First-principles data

Crystal	Case	Theory	Remark	Result
interstitial F in amorphous InGaZnO4	at a site where it rests at charge -1 as a fluoride ion, with F bonded to Zn at 1.98 Å, In at 2.23 Å, Zn at 2.36 Å, Zn at 2.39 Å, Fermi level at the conduction band minimum, against ½F2	DFT (r2SCAN)	a learned potential made the glass; not checked against measurements; one site in one model; includes a lasting rearrangement of the glass	charged-state formation energy (q = -1) -3.34 eV
amorphous SiO2 with 4.1 OH/nm²	reaction O-H* + Hf(NMe2)4 → O-Hf(NMe2)3* + HNMe2 (Hf(NMe2)4 = tetrakis(dimethylamido)hafnium) at a full inhibitor layer of benzotriazole (bound by benzotriazole + OH* → C6H4N3* + H2O; 2.1 per nm²), less one molecule per cell,, slab cell with a surface area of 1.45 nm²	HSE06-D3(BJ)//r2SCAN+rVV10	not checked against measurements; one patch of a glass that a learned potential made; the reference layer relaxed to a lower form; the slab has a lower form	transition-state energy relative to the separated reactants -0.56 eV; activation barrier from the adsorbed state 0.29 eV; ΔE_rxn (separated reactants → adsorbed products) -2.34 eV; reaction energy to the fully separated products, referenced to the separated reactants -1.60 eV